Computed values

Calculations on Al₂YBiO₆ [Cm, No. 8] with PBEsol yield a formation energy per atom of -2.71 eV atom⁻¹.
Calculations on a neutral iron-site vacancy in TiFeSi [Pnma, No. 62] (24-atom supercell) with PBEsol yield a mean density of states in a window of roughly ±0.4 eV centred on EF of 0.674 states/eV per atom.
Calculations on HfTi₃Mn₂ [P4/mmm, No. 123] with PBEsol yield a bulk modulus B of 151 GPa.
Calculations on rhenium replacing magnesium in chalcopyrite magnesium silicon phosphide (6.25% Re doping) with PBEsol yield a cell spin magnetic moment of 1 μB and a largest on-site spin moment of 0.293 μB.
Calculations on AgCu₁₉ [P1̄, No. 2] with MS1 yield a mean density of states in a window of roughly ±0.4 eV centred on EF of 0.292 states/eV per atom.
With r²SCAN, we obtain for a (1 0 0)-oriented Zr₂InAl surface [I4/mmm, No. 139] (d_slab = 6.5 Å) a calculated E_gap of 0.00 eV.
Calculations on Sb substituting for Si in CdSiN2 [I-42d] (1 in 8) with LDA (remark: doubtful: it includes the strain energy of another functional's geometry) yield a substitutional energy of 5.67 eV.
With AM05, we obtain for MgTl₂SiTe₄ [I4̄2m, No. 121] an average volume per atom of 31.4 Å^3/atom.
Calculations on arsenic replacing tellurium (site 3 of 3) in Hf₂TiSe₃Te₃ [P3m1, No. 156] (1 out of 12) with HSE06+D3(BJ) yield a mean density of states in a window of roughly ±0.4 eV centred on EF of 0.122 states/eV per atom.
With HSE06, we obtain for lithium replacing indium in zincblende indium phosphide [F4̄3m, No. 216] (1 out of 16) a calculated largest Eg near the Fermi energy of 1.476 eV and a calculated energy gap between occupied and unoccupied states of 0.000 eV. As measured, undoped InP (F-43m) has a band gap of 1.34 eV (298 K).
With optB88-vdW, we obtain for a neutral platinum-site vacancy (site 4 of 5) in Y₂Pt₈P [Cm, No. 8] (pure-element reservoirs, 33-atom supercell) (remark: doubtful: it includes the strain energy of another functional's geometry) a formation enthalpy of 1.39 eV.
Calculations on NbW₄S₁₀ [Cm, No. 8] with r2SCAN+D3(BJ) yield a mean density of states in a window of roughly ±0.4 eV centred on EF of 0.222 states/eV per atom.
With PBEsol, we obtain for Fe₅Ni₃B₄ [Amm2, No. 38] an average volume per atom of 8.6 Å^3/atom.
Calculations on a neutral Ba vacancy (9-fold site) in Ba5Al5P [P-6m2] (44-atom cell) with rVV10 yield a mean density of states in a window of roughly ±0.4 eV centred on EF of 0.388 states/eV per atom.
With HSE06, we obtain for neutral oxygen in an interstitial position in strontium thioaluminate [Cccm, No. 66] (pure-element reservoirs, 28-atom supercell) (remark: doubtful: it includes the strain energy of another functional's geometry) a formation enthalpy of -0.90 eV.
Calculations on the (11-20) surface of Pb3SnS3Se [R3m] (8.4 Å film) with HSE06 yield a surface energy per unit area of 0.16 J/m².
With r²SCAN, we obtain for a (1 0 1)-oriented Nb₅AlSn₂ surface [I4/mcm, No. 140] (d_slab = 4.6 Å) a mean density of states in a window of roughly ±0.2 eV centred on EF of 0.743 states/eV per atom.
Calculations on a (1 0 0)-oriented ReCr₂O₆ surface [P4₂/mnm, No. 136] (d_slab = 9.0 Å) with r2SCAN+rVV10 yield a workfunction of 5.78 eV.
Calculations on a (0 0 1)-oriented TaAsTe surface [Immm, No. 71] (d_slab = 12.9 Å) with r²SCAN (remark: doubtful) yield a mean density of states in a window of roughly ±0.2 eV centred on EF of 0.582 states/eV per atom.
Calculations on Mn₂SnS₆ [C2/m, No. 12] with r2SCAN+rVV10 yield a magnetic moment per atom of 0.67 Bohr magnetons per atom.
Calculations on neutral boron in an interstitial position in trititanium aluminide [I4/mmm, No. 139] (36-atom supercell) with r2SCAN+rVV10 yield a mean density of states in a window of roughly ±0.4 eV centred on EF of 0.953 states/eV per atom.
With r²SCAN, we obtain for a neutral platinum-site vacancy in Mo₆PtAg [Pm3̄, No. 200] (pure-element reservoirs, 32-atom supercell) a formation enthalpy of 3.74 eV.
With r2SCAN+SOC, we obtain for copper replacing silver in AgGa₆Sn [P4/mmm, No. 123] (1 out of 4) a substitutional energy of 0.10 eV.
With r²SCAN, we obtain for a (1 0 1)-oriented CsRh₂As₂ surface [I4/mmm, No. 139] (d_slab = 11.5 Å) a workfunction of 3.89 eV.
Calculations on the neutral magnesium self-interstitial in Na₂MgZrSe₄ [P2/m, No. 10] (pure-element reservoirs, 32-atom supercell) with r²SCAN yield a formation enthalpy of 0.85 eV.
With PBEsol, we obtain for Hf2Co2Pt2ZnAl [P-4m2] a lattice parameter a of 4.381 angstrom and a c of 6.178 angstrom.
With MACE-MPA-0 (machine-learned potential), we obtain for V₉Te₂Se₆ [P1, No. 1] a bulk modulus B of 58 GPa.
Calculations on a (0 0 1)-oriented Ru₂Si surface [C2/m, No. 12] (d_slab = 21.7 Å) with HSE12s yield a calculated E_gap of 0.00 eV.
With r²SCAN, we obtain for a neutral gallium-site vacancy (next to 2 Ga and 4 Zn) in Zn₃Ga₅ [R3̄m, No. 166] (32-atom supercell) a mean density of states in a window of roughly ±0.4 eV centred on EF of 0.334 states/eV per atom.
Calculations on the neutral hafnium self-interstitial in Ba₃Hf₂VO₉ [P3̄m1, No. 164] (pure-element reservoirs, 30-atom supercell) with PBEsol (remark: doubtful) yield a formation enthalpy of 5.29 eV.
Calculations on NbV₃Te₈ [R3̄m, No. 166] with HSE06+D3(BJ) yield a magnetic moment per atom of 0.38 Bohr magnetons per atom.
With PBEsol, we obtain for ScHfAg₄ [P4/mmm, No. 123] a mean density of states in a window of roughly ±0.2 eV centred on EF of 0.467 states/eV per atom.